Computed values

Compound; Symmetry; System; Theory; Result
LuLi₃Ag₂; C2/m, monoclinic; -; GGA-PBEsol; "D(E) averaged from about 0.4 eV below to about 0.4 eV above EF 0.526 states/eV per atom; modulus of rigidity (Hill average) 15.21 GPa; Hill Young's modulus EH 40.62 GPa; maximum zone-centre phonon frequency ω_max of the modelled cell 343.6 cm^-1; Poisson's ratio νH in the Hill approximation 0.335; longitudinal wave speed cL in a polycrystal 3.160 km s⁻¹"
PtIn2; Fm-3m; -; DFT-LDA; D(E) averaged from about 0.4 eV below to about 0.4 eV above EF 0.425 states/eV per atom
NbNiSi₂; P4/nmm, tetragonal; neutral missing Si atom (v_Si) (4-fold site), 32-atom cell; r²SCAN; "D(E) averaged from about 0.4 eV below to about 0.4 eV above EF 0.535 states/eV per atom; spin polarization ratio near the Fermi energy -4.24 %; net spin magnetization integrated over the cell 1.781 Bohr magnetons; largest local magnetic moment (spin contribution) 0.216 Bohr magnetons"
ordered Mg₀.₂Cd₀.₈Se; Cm, monoclinic; -; vdW-DF3-opt2; hole effective mass (harmonic mean over directions) 0.232 m_0
Ga5As2Sb3; Cm; neutral As vacancy (site 2 of 2), 30-atom cell; HSE; "calculated largest energy gap near the Fermi level 0.201 eV; calculated energy of the lowest unoccupied state relative to the highest occupied state 0.000 eV"
NbCuAl₂; P4/mmm, tetragonal; Pd at the Cu position (Pd_Cu), 1 in 8; GGA-PBEsol; substitution energy -0.8 eV
Mg₄NiCu₂; R3̄m, rhombohedral; neutral Cu interstitial (Cuᵢ), 28-atom cell; r²SCAN; largest displacement magnitude among host-lattice atoms 0.076 Å
Ba₂MoS₄; I4/mmm, tetragonal; -; r²SCAN; D(E) averaged from about 0.4 eV below to about 0.4 eV above EF 0.438 states/eV per atom